Within the study of a defect (r²SCAN, against HSE06's band edges, with one trapped carrier's self-interaction removed), Li on Zn's site in wurtzite ZnO [P63mc] is found to have a dopant formation energy ΔEf at EF = E_VBM + Eg/2 of 0.76 eV.
Within the study of a defect (r²SCAN+rVV10, against HSE06's band edges), Ga on Ge's site in RbGeOF [Pna21] is found to have a dopant formation energy ΔEf at EF = E_VBM + Eg/2 of 1.87 eV.
Within the study of a defect (r²SCAN, against HSE06's band edges), B-site Be in orthorhombic BaB5C2N2H3 [Cmc2_1] is found to have a dopant formation energy ΔEf at EF = E_VBM + Eg/2 of 0.89 eV.
Ba-site K in rhombohedral Ba8La6H32Se [R-3] was studied in the study of a defect (r²SCAN+rVV10, against HSE06's band edges), where its dopant formation energy ΔEf at EF = E_VBM + Eg/2 equals 1.31 eV.